## trigonal indium gallium aluminum nitride (InGa<sub>2</sub>Al<sub>9</sub>N<sub>12</sub>) (#157)
PET-MAD-S 1.6 (machine-learned potential) results
formation energy: -1.33 eV atom⁻¹

## BiSbS3 (R3m), sheet, 2 layers
PBE+D3(BJ) results
mean distance to the closest neighbouring atom: 2.735 Å
thickness excluding van der Waals radii: 15.72 Å
average spacing between neighboring layers: 9.157 Å

## triclinic hafnium zirconium tin oxide (Hf<sub>2</sub>ZrSnO<sub>8</sub>) (#1)
PBEsol results
ε<sub>∞</sub> (isotropic average): 4.940
isotropically averaged refractive index n(λ → ∞): 2.223

## tetragonal hafnium titanium nitride (Hf<sub>2</sub>Ti<sub>3</sub>N<sub>5</sub>) (#139), neutral vacancy on the N sublattice (V<sub>N</sub>) (next to 5 Hf and 1 Ti), 50-atom supercell, elemental reference states
PET-OMAD-S (machine-learned potential) results
energy of formation: 3.43 eV

## orthorhombic disilicon dinitride oxide (#36), (110) surface, 18.9 Å thin film
PBE results
ionization potential: 6.70 eV

## orthorhombic tungsten molybdenum telluride (WMoTe<sub>4</sub>) (#51), free-standing 2D crystal, thickness of 2 layers
HSE06@PBE results
calculated bandgap: 1.40 eV

## tetragonal indium aluminum antimonide (InAl<sub>2</sub>Sb<sub>3</sub>) (#119), (100) surface, 4.4 Å thin film
PBEsol results
ionization potential: 4.98 eV

## SnGeO4 (Cmmm), (010) surface, 13.1 Å film
r2SCAN results
calculated lowest direct bandgap: 1.502 eV